First-principles data

According to PET-OMAD-S (machine-learned potential), rhombohedral AgCl3Mg in R-3, no. 148 has a volume of 22 Å³/atom.